First-principles data

Task: estimate the PBE0-D3(BJ)/SMD//B3LYP-D4 result for the reaction of the OH⁻ anion with GeH(SiH3)2–SiH3 (model compound for SiGe) that cleaves the Ge–Si linkage in water (3 extra explicit H2O, [etchant] = 1 M, direct route, no adduct) (remark: this method missed its lab check; ωB97M-V's barriers for Ge and SiGe are far above those from measured etch rates).
Answer: activation free energy at 25 °C (largest rise from the reactants or any earlier minimum) 132.1 kJ mol⁻¹ and log10 of the per-bond transition state theory rate in s⁻¹ at 25 °C in 1 M etchant -10.3

Task: estimate the LC-ωPBE-D3(BJ)/SMD//B3LYP-D4 result for the aqueous cleavage of the Si-N bond of Si(OPO(OH)2)(OH)2-NHSiH3 (a cluster model of nitride in phosphoric acid) by OH⁻ (3 further explicit waters, etchant at 1 mol/L, associative path) (remark: this method missed its lab check; ωB97M-V's Si-N barriers are far below those from measured etch rates).
Answer: activation free energy at 25 °C (largest rise from the reactants or any earlier minimum) 54.2 kJ mol⁻¹ and log10 of the per-bond transition state theory rate in s⁻¹ at 25 °C in 1 M etchant 3.3

Q: What does LC-ωPBE-D3(BJ)/SMD//B3LYP-D4 give for the reaction of the silicon oxynitride model cluster Si(NH2)(OH)2-OSiH3 with HF and H3O⁺ in water to break the Si–O bond (3 additional explicit water molecules, 1 M preassociated etchant, alternative associative pathway, not the lowest path found) (remark: this method missed its lab check)?
A: The activation free energy at 25 °C (largest rise from the reactants or any earlier minimum) is 61.3 kJ mol⁻¹.

Q: What does ωB97M-V/SMD//B3LYP-D4 give for the aqueous oxidation of the Si-Si bond of Si(SiH3)F2-SiH3 (a cluster model of silicon) by H2O2 with HF (3 further explicit waters, etchant at 1 mol/L, its parts already together, multistep oxidation) (remark: this method missed its lab check)?
A: The activation free energy at 25 °C (largest rise from the reactants or any earlier minimum) is 69.0 kJ mol⁻¹ and the log10 of the Eyring rate constant per bond (s⁻¹) at 25 °C and 1 M preassociated etchant is 0.7.

Q: What does LC-ωPBE-D3(BJ)/SMD//B3LYP-D4 give for the aqueous cleavage of the B-O bond of [BF(OH)2-OH]⁻ by HF (3 further explicit waters, etchant at 1 mol/L, an alternative to the lowest path found, direct path with no adduct) (remark: this method missed its lab check)?
A: The activation free energy at 25 °C (largest rise from the reactants or any earlier minimum) is 72.3 kJ mol⁻¹.

Task: estimate the ωB97M-V/C-PCM//B3LYP-D4 result for Si–O bond cleavage in Si(OSiH3)(OH)2-OSiH3 (SiO2 cluster model) by HO2⁻ in aqueous solution with the anion's O–O bond left intact (explicit solvation by 3 further H2O, 1 mol dm⁻³ etchant, by an associative mechanism) (remark: this method missed its lab check).
Answer: activation free energy at 25 °C (largest rise from the reactants or any earlier minimum) 60.1 kJ mol⁻¹ and log10 of the per-bond transition state theory rate in s⁻¹ at 25 °C in 1 M etchant 2.3

Q: What does ωB97M-V/C-PCM//B3LYP-D4 give for aqueous-phase scission of the indium–oxygen bond in In(OH)2(H2O)-OIn(OH)2(H2O) (a molecular model for In2O3) by HBr (1 M pre-complexed etchant, +3 explicit H2O, new metal-ligand bond forms first) (remark: this method missed its lab check; a structure keeps a stray imaginary mode; the metal has fewer neighbors than in many solids, so may react far more easily than its film; the metal may hold too few waters; ωB97M-V's barriers on metals are below measured ones; forms with a further bridge, which can be much lower, were left out)?
A: The activation free energy at 25 °C (largest rise from the reactants or any earlier minimum) is 38.5 kJ mol⁻¹ and the log10 of the Eyring rate constant per bond (s⁻¹) at 25 °C and 1 M preassociated etchant is 6.1.

Task: estimate the ωB97M-V/C-PCM//B3LYP-D4 result for the aqueous reaction of the OH⁻ ion with SiF3-OB(OH)2 (a model cluster for borosilicate glass) that breaks the Si–O bond (3 extra explicit H2O, [etchant] = 1 M, associative alternative to the lowest pathway found) (remark: this method missed its lab check).
Answer: activation free energy at 25 °C (largest rise from the reactants or any earlier minimum) 67.2 kJ mol⁻¹

Task: estimate the PBE0-D3(BJ)/SMD//B3LYP-D4 result for Ge–Si bond cleavage in Ge(SiH3)(OH)2-SiH3 (SiGe cluster model) by HO2⁻ in aqueous solution with the anion's O–O bond left intact (explicit solvation by 3 further H2O, 1 mol dm⁻³ etchant, by an associative mechanism) (remark: this method missed its lab check; ωB97M-V's barriers for Ge and SiGe are far above those from measured etch rates).
Answer: activation free energy at 25 °C (largest rise from the reactants or any earlier minimum) 90.8 kJ mol⁻¹ and log10 of the per-bond transition state theory rate in s⁻¹ at 25 °C in 1 M etchant -3.1

Task: estimate the ωB97M-V/SMD//B3LYP-D4 result for the Si(NH2)3-NHSiH3 + H2O reaction in aqueous solution (H2PO4⁻-assisted Si–N cleavage, silicon nitride cluster model) (3 extra explicit H2O, [etchant] = 1 M, associative alternative to the lowest pathway found) (remark: this method missed its lab check; ωB97M-V's Si-N barriers are far below those from measured etch rates).
Answer: activation free energy at 25 °C (largest rise from the reactants or any earlier minimum) 47.1 kJ mol⁻¹

Task: estimate the ωB97M-V/C-PCM//B3LYP-D4 result for HF-mediated hydrolytic cleavage of the silicon–hydrogen bond of SiH(SiH3)2-H (a molecular model of silicon) in water (explicit solvation by 3 further H2O, 1 mol dm⁻³ etchant, by an associative mechanism) (remark: this method missed its lab check).
Answer: activation free energy at 25 °C (largest rise from the reactants or any earlier minimum) 154.5 kJ mol⁻¹ and log10 of the per-bond transition state theory rate in s⁻¹ at 25 °C in 1 M etchant -14.3

Task: estimate the PBE0-D3(BJ)/SMD//B3LYP-D4 result for Ge-Ge bond scission by HF(aq) in GeH(GeH3)(SiH3)-GeH3 (a molecular model of SiGe) (3 extra explicit H2O, [etchant] = 1 M, direct route, no adduct) (remark: this method missed its lab check; ωB97M-V's barriers for Ge and SiGe are far above those from measured etch rates).
Answer: activation free energy at 25 °C (largest rise from the reactants or any earlier minimum) 170.7 kJ mol⁻¹ and log10 of the per-bond transition state theory rate in s⁻¹ at 25 °C in 1 M etchant -17.1

Task: estimate the ωB97M-V/SMD//B3LYP-D4 result for the aqueous cleavage of the Sn-O bond of Sn(OH)3-OSn(OH)2CH3 (a cluster model of a tin-oxo resist) by HF2⁻ (alternative path (not the lowest found) with the incoming ligand adding to the metal first, 3 extra explicit waters, 1 M etchant) (remark: this method missed its lab check; the metal has fewer neighbors than in many solids, so may react far more easily than its film; the metal may hold too few waters; ωB97M-V's barriers on metals are below measured ones; forms with a further bridge, which can be much lower, were left out).
Answer: activation free energy at 25 °C (largest rise from the reactants or any earlier minimum) 53.1 kJ mol⁻¹

Task: estimate the ωB97M-V/C-PCM//B3LYP-D4 result for oxidative attack by peroxyacetic acid on the Si–H bond of Si(OH)3-H in aqueous medium (explicit solvation by 3 extra H2O, etchant conc. 1 M, nonconcerted oxidation, alternate mechanism to the lowest found) (remark: this method missed its lab check).
Answer: activation free energy at 25 °C (largest rise from the reactants or any earlier minimum) 111.5 kJ mol⁻¹

Q: What does ωB97M-V/C-PCM//B3LYP-D4 give for aqueous-phase rupture of the Ti–N linkage in Ti(OH)3-NH2, a molecular model of surface-oxidised titanium nitride, by H2O2 whose O–O bond stays unbroken (explicit solvation by 3 further H2O, 1 mol dm⁻³ etchant, mechanism in which the metal first coordinates the new ligand) (remark: this method missed its lab check; the metal has fewer neighbors than in many solids, so may react far more easily than its film; the metal may hold too few waters; ωB97M-V's barriers on metals are below measured ones)?
A: The activation free energy at 25 °C (largest rise from the reactants or any earlier minimum) is 60.1 kJ mol⁻¹ and the log10 of the per-bond transition state theory rate in s⁻¹ at 25 °C in 1 M etchant is 2.3.

Task: estimate the LC-ωPBE-D3(BJ)/SMD//B3LYP-D4 result for the aqueous cleavage of the Si-N bond of Si(OH)2-NH in the ring Si(OH)2NH(SiH2NH)2 (a cluster model of silicon nitride) by HF with H3O⁺ (1 M pre-complexed etchant, +3 explicit H2O, associative route) (remark: this method missed its lab check; ωB97M-V's Si-N barriers are far below those from measured etch rates).
Answer: activation free energy at 25 °C (largest rise from the reactants or any earlier minimum) 23.3 kJ mol⁻¹ and log10 of the Eyring rate constant per bond (s⁻¹) at 25 °C and 1 M preassociated etchant 8.7

Task: estimate the PBE0-D3(BJ)/SMD//B3LYP-D4 result for the aqueous cleavage of the Si-P bond of SiH2(OH)-PH2 (a cluster model of phosphorus-doped silicon) by HF (3 extra explicit H2O, [etchant] = 1 M, associative alternative to the lowest pathway found) (remark: this method missed its lab check).
Answer: activation free energy at 25 °C (largest rise from the reactants or any earlier minimum) 58.0 kJ mol⁻¹

Q: What does ωB97M-V/C-PCM//B3LYP-D4 give for Cl⁻-mediated splitting of Ga(OH)2(H2O)-NHGa(OH)2(H2O) (GaN model cluster) at its Ga–N bond under aqueous conditions (explicit solvation by 3 further H2O, 1 mol dm⁻³ etchant, mechanism in which the metal first coordinates the new ligand) (remark: this method missed its lab check; the metal has fewer neighbors than in many solids, so may react far more easily than its film; the metal may hold too few waters; ωB97M-V's barriers on metals are below measured ones; forms with a further bridge, which can be much lower, were left out)?
A: The activation free energy at 25 °C (largest rise from the reactants or any earlier minimum) is 46.1 kJ mol⁻¹ and the log10 of the per-bond transition state theory rate in s⁻¹ at 25 °C in 1 M etchant is 4.7.

Q: What does PBE0-D3(BJ)/SMD//B3LYP-D4 give for the aqueous cleavage of the Si-O bond of Si(OH)3-OAs(OH)2 (a cluster model of arsenic-doped oxide) by HF with H3O⁺ (3 additional explicit water molecules, 1 M preassociated etchant, alternative associative pathway, not the lowest path found) (remark: this method missed its lab check)?
A: The activation free energy at 25 °C (largest rise from the reactants or any earlier minimum) is 51.0 kJ mol⁻¹.

Q: What does LC-ωPBE-D3(BJ)/SMD//B3LYP-D4 give for the aqueous cleavage of the B-O bond of [B(OH)3-OSiH3]⁻ (a cluster model of borosilicate glass) by water (helped by H3PO4) (1 M etchant, +3 explicit H2O, dissociative route) (remark: this method missed its lab check)?
A: The activation free energy at 25 °C (largest rise from the reactants or any earlier minimum) is 46.2 kJ mol⁻¹ and the log10 of the per-bond transition state theory rate in s⁻¹ at 25 °C in 1 M etchant is 4.7.

Q: What does PBE0-D3(BJ)/SMD//B3LYP-D4 give for the Si-H cleavage reaction between the F⁻ anion and silicon in aqueous media (cluster model: Si(SiH3)3-H) (3 extra explicit H2O, [etchant] = 1 M, direct route, no adduct) (remark: this method missed its lab check)?
A: The activation free energy at 25 °C (largest rise from the reactants or any earlier minimum) is 132.6 kJ mol⁻¹ and the log10 of the per-bond transition state theory rate in s⁻¹ at 25 °C in 1 M etchant is -10.4.

Q: What does PBE0-D3(BJ)/SMD//B3LYP-D4 give for the aqueous cleavage of the Si-O bond of Si(CH3)3-OSiH3 (a cluster model of a low-k organosilicate) by acid hydrolysis with H3O⁺ (3 further explicit waters, etchant at 1 mol/L, an alternative to the lowest path found, associative path) (remark: this method missed its lab check; probably too high, as the hydronium must stay beside the bond)?
A: The activation free energy at 25 °C (largest rise from the reactants or any earlier minimum) is 105.6 kJ mol⁻¹.

Task: estimate the LC-ωPBE-D3(BJ)/SMD//B3LYP-D4 result for Si–Si cleavage through HF-assisted water attack on SiH(SiH3)2-SiH3 (a molecular model of silicon) in aqueous solution (3 extra explicit H2O, [etchant] = 1 M, direct route, no adduct) (remark: this method missed its lab check).
Answer: activation free energy at 25 °C (largest rise from the reactants or any earlier minimum) 162.9 kJ mol⁻¹ and log10 of the per-bond transition state theory rate in s⁻¹ at 25 °C in 1 M etchant -15.7

Q: What does r2SCAN-D4/SMD//B3LYP-D4 give for the aqueous oxidation of the Si-Si bond of SiH-Si under the dimer of a nine-atom cage cut from Si(100) and capped with H (a cluster model of silicon) by H2O2 (3 further explicit waters, etchant at 1 mol/L, multistep oxidation) (remark: this method missed its lab check)?
A: The activation free energy at 25 °C (largest rise from the reactants or any earlier minimum) is 79.0 kJ mol⁻¹ and the log10 of the per-bond transition state theory rate in s⁻¹ at 25 °C in 1 M etchant is -1.0.

Task: estimate the LC-ωPBE-D3(BJ)/SMD//B3LYP-D4 result for the aqueous cleavage of the Si-O bond of SiF3-OSi(OH)3 (a cluster model of SiO2) by H3PO4 (3 further explicit waters, etchant at 1 mol/L, associative path) (remark: this method missed its lab check).
Answer: activation free energy at 25 °C (largest rise from the reactants or any earlier minimum) 41.8 kJ mol⁻¹ and log10 of the per-bond transition state theory rate in s⁻¹ at 25 °C in 1 M etchant 5.5

Q: What does ωB97M-V/C-PCM//B3LYP-D4 give for the aqueous oxidation of the Si-Si bond of SiH2(OH)-Si(GeH3)3 (a cluster model of SiGe) by peracetic acid (explicit solvation by 3 extra waters, 1 molar etchant, oxidation in more than one elementary step) (remark: this method missed its lab check)?
A: The activation free energy at 25 °C (largest rise from the reactants or any earlier minimum) is 92.0 kJ mol⁻¹ and the log10 of the per-bond transition state theory rate in s⁻¹ at 25 °C in 1 M etchant is -3.3.

Task: estimate the ωB97M-V/C-PCM//B3LYP-D4 result for Si–O bond cleavage in SiF3-OAs(OH)2 (a cluster model of As-doped oxide) by OH⁻ in aqueous solution (explicit solvation by 3 further H2O, 1 mol dm⁻³ etchant, by an associative mechanism) (remark: this method missed its lab check).
Answer: activation free energy at 25 °C (largest rise from the reactants or any earlier minimum) 71.9 kJ mol⁻¹ and log10 of the per-bond transition state theory rate in s⁻¹ at 25 °C in 1 M etchant 0.2

Q: What does ωB97M-V/C-PCM//B3LYP-D4 give for the wet-etch reaction in which aqueous F⁻ breaks the Si-Si bond of silicon modeled as a SiH2(OH)-SiH(SiH3)2 cluster (explicit solvation by 3 further H2O, 1 mol dm⁻³ etchant, by an associative mechanism) (remark: this method missed its lab check)?
A: The activation free energy at 25 °C (largest rise from the reactants or any earlier minimum) is 35.8 kJ mol⁻¹ and the log10 of the per-bond transition state theory rate in s⁻¹ at 25 °C in 1 M etchant is 6.5.

Q: What does LC-ωPBE-D3(BJ)/SMD//B3LYP-D4 give for the aqueous cleavage of the Si-O bond of Si(OH)-O at a bridgehead of the cage Si(OSiH2O)3SiH (a cluster model of SiO2) by HF with H3O⁺ (1 M pre-complexed etchant, +3 explicit H2O, associative route) (remark: this method missed its lab check)?
A: The activation free energy at 25 °C (largest rise from the reactants or any earlier minimum) is 73.8 kJ mol⁻¹ and the log10 of the Eyring rate constant per bond (s⁻¹) at 25 °C and 1 M preassociated etchant is -0.1.

Q: What does LC-ωPBE-D3(BJ)/SMD//B3LYP-D4 give for hydrolytic Ge–Cl scission in Ge(OH)3-Cl by H3O⁺ under acidic aqueous conditions (explicit solvation by 3 further H2O, 1 mol dm⁻³ etchant, by an associative mechanism) (remark: this method missed its lab check; probably too high, as the hydronium must stay beside the bond)?
A: The activation free energy at 25 °C (largest rise from the reactants or any earlier minimum) is 82.7 kJ mol⁻¹ and the log10 of the per-bond transition state theory rate in s⁻¹ at 25 °C in 1 M etchant is -1.7.

Q: What does r2SCAN-D4/SMD//B3LYP-D4 give for the aqueous cleavage of the Ge-Ge bond of Ge(GeH3)(OH)2-GeH3 (a cluster model of germanium) by F⁻ with NH4⁺ (1 M pre-complexed etchant, +3 explicit H2O, associative route) (remark: this method missed its lab check; ωB97M-V's barriers for Ge and SiGe are far above those from measured etch rates)?
A: The activation free energy at 25 °C (largest rise from the reactants or any earlier minimum) is 104.4 kJ mol⁻¹ and the log10 of the Eyring rate constant per bond (s⁻¹) at 25 °C and 1 M preassociated etchant is -5.5.

Q: What does r2SCAN-D4/SMD//B3LYP-D4 give for aqueous-phase Si–N bond scission by F⁻/NH4⁺ in the SiN_x model cluster Si(NH2)2(OH)-NHSiH3 (3 additional explicit water molecules, 1 M preassociated etchant, alternative associative pathway, not the lowest path found) (remark: this method missed its lab check; ωB97M-V's Si-N barriers are far below those from measured etch rates)?
A: The activation free energy at 25 °C (largest rise from the reactants or any earlier minimum) is 46.0 kJ mol⁻¹.